| Formula | Symmetry | System | Method | Remark | Result |
|---|---|---|---|---|---|
| RhAu2Zn3 | P4/mmm | neutral Zn vacancy (14-fold site), 24-atom cell | DFT-PBEsol | - | density of states within about 0.4 eV of the Fermi level 0.300 states/eV per atom |
| Hf2Zn2Ga | P4/mbm | Sn substituting for Ga, 1 in 6 | BEEF-vdW | - | density of states within about 0.4 eV of the Fermi level 0.506 states/eV per atom |
| AlCoPtTi | I-4m2 | Hf replacing Ti (Hf_Ti), 1 in 8 | DFT-HSE06 | doubtful: the average over energy may be far from the value at the Fermi level itself, and can even change the other way | density of states within about 0.4 eV of the Fermi level 0.125 states/eV per atom |
| Ag2GeSnTe4 | Fmm2 | - | HSE12s | - | density of states within about 0.4 eV of the Fermi level 0.063 states/eV per atom |
| C4CuSc8 | P-1 | Hf replacing Sc (Hf_Sc) (site 1 of 2), 1 in 16 | GAM | - | density of states within about 0.4 eV of the Fermi level 0.834 states/eV per atom |
| Al4RhSi2Sr | P4/mmm | Ag replacing Rh (Ag_Rh), 25% Ag | DFT-HSE06 | - | density of states within about 0.4 eV of the Fermi level 0.193 states/eV per atom |
| Mo3S10Ti2 | Cm | - | HSE06+D3(BJ) | - | density of states within about 0.4 eV of the Fermi level 0.222 states/eV per atom |
| D019 Ir3Mo | - | - | EV93 | - | density of states within about 0.4 eV of the Fermi level 0.646 states/eV per atom |
| HfWCr4 | F-43m | Cu substituting for Cr, 1 in 16 | DFT-r2SCAN | - | density of states within about 0.4 eV of the Fermi level 0.856 states/eV per atom |
| NbRu6Ta5 | C2/m | - | DFT-r2SCAN | - | density of states within about 0.4 eV of the Fermi level 0.635 states/eV per atom |
| CFeY | P42/mmc | Mn replacing Fe (Mn_Fe), 1 in 8 | DFT-PBEsol | - | density of states within about 0.4 eV of the Fermi level 0.772 states/eV per atom; spin polarisation near the Fermi level -30.54 %; net spin moment of the cell 9.669 μB; largest spin moment on one atom 1.944 μB |
| CoIn2Sc3 | P4/mmm | - | DFT-PBEsol | - | density of states within about 0.4 eV of the Fermi level 0.611 states/eV per atom; spin polarisation near the Fermi level -5.04 %; largest spin moment on one atom 0.844 μB |
| Ti3Sn | Pm-3m | Pt substituting for Sn, 11.1% Pt | DFT-r2SCAN | - | density of states within about 0.4 eV of the Fermi level 1.279 states/eV per atom |
| AlCTi2 MAX phase | - | - | HISS | - | density of states within about 0.4 eV of the Fermi level 0.242 states/eV per atom |
| Co2Pd | P-62m | neutral Co vacancy (V_Co) (next to 6 Co and 6 Pd), 36-atom cell | optPBE-vdW | - | density of states within about 0.4 eV of the Fermi level 1.060 states/eV per atom; spin polarisation near the Fermi level -72.22 %; net spin moment of the cell 44.99 μB; largest spin moment on one atom 1.857 μB |
| CoNiPt2Se8 | P1 | - | r2SCAN+rVV10 | - | density of states within about 0.4 eV of the Fermi level 0.262 states/eV per atom; energy of mixing from CoPtSe4 and NiPtSe4 in the P1 structure -7.969 meV/atom |